| Formula | Space group | Theory | Result |
|---|---|---|---|
| Na2TlPbCl6 | No. 146 | r²SCAN+rVV10 | EFG Vzz (Tl) 2.79 ×10²¹ V/m²; Tl-site field-gradient asymmetry parameter 0.01; EFG Vzz (Pb) 4.61 ×10²¹ V/m²; Pb-site field-gradient asymmetry parameter 0.07 |
| CaPdZn3 | No. 63 | r²SCAN | EFG Vzz (Ca) -1.28 ×10²¹ V/m²; Ca-site field-gradient asymmetry parameter 0.51; modulus of the calcium nuclear quadrupole coupling e²Qq/h 1.26 MHz; highest-frequency Ca NQR line 0.262 MHz; EFG Vzz (Pd) 1.92 ×10²¹ V/m²; Pd-site field-gradient asymmetry parameter 0.29 |